DFT results

Q: What does LDA give for the Cd1 Rb2 S4 Zn2 (010) surface (C2/m) (film 5.8 angstroms in thickness)?
A: The electron affinity χ is 3.2 eV.

Q: What does r2SCAN give for the Ta1 W1 (311) surface (Fd-3m) (film 5.8 angstroms in thickness)?
A: The computed Eg is 0.0 eV.